First-principles data

We ran LDA (VWN) on La₂CuO₄ (lanthanum copper oxide) (space group Cmce) and found that its calculated energy band gap is 0.00 eV. We ran DSH on C6H16Al2Cl4N2 (space group P-1) (at 1.5 GPa) and found that its calculated lowest direct band-gap energy E_dir is 9.444 eV. We ran r²SCAN on Rh₃Co₁₃ (space group Cmm2) and found that its near-Fermi-level density of states (DOS, window half-width ≈ 0.4 eV) is 0.849 states/eV per atom, its spin polarisation near the Fermi level is -57.52 % and its maximum atom-resolved spin moment is 1.949 Bohr magnetons. When L12 NbRu₃ (space group Pm-3m) is calculated with GGA-PBEsol, the average volume per atom is 14.3 Å^3/atom.